[r²SCAN+U] CuMnO2 [C2/m, No. 12], temperature: 600 K: median mean free path of heat carriers = 25 nm, median group speed of heat-conducting phonon modes = 3.6 km/s, median phonon lifetime (heat-carrying modes) = 6.3 ps
[r2SCAN meta-GGA] Ba2Zr7O16 [R-3]: electron Fröhlich coupling constant = 4.11, polaronic binding energy of a conduction electron = 342 meV, hole Fröhlich parameter α_h = 4.33, polaron binding energy E_p (holes) = 361 meV, m* (hole polaron) = 12 m_0, average energy of the polar longitudinal-optic modes = 78 meV